Calculated properties

ordered Zn2.5Cd0.5WN4 [P1] by DFT (LDA) -> orientationally averaged effective hole mass (harmonic average) 1.416 m_0